Computed values

We ran DFT (PBEsol) on hafnium aluminum nitride (Hf₆AlN) (No. 148) and found that its volume is 18.6 Å³ per atom. When Pb₄CdSe₃Te₂ (No. 12) is calculated with r2SCAN meta-GGA, the volume is 30.1 Å³ per atom.